First-principles data

Calculations on an O atom (bonded to 1 In and 2 Ga; 3.01 Å from the defect) at an O vacancy (charge +2; the missing O was bonded to 1 In, 1 Ga and 1 Zn; nearest metals Ga at 2.0 Å, Zn at 2.1 Å, In at 2.3 Å, Ga at 2.6 Å and Ga at 3.3 Å) in a-InGaZnO4 at a low density of 5.53 g/cm³ with HSE06 on r²SCAN geometries (remark: such values missed their lab check; a learned potential made the glass; includes a lasting rearrangement of the glass) yield a ¹⁷O quadrupole coupling constant (C_Q) of 6.37 MHz.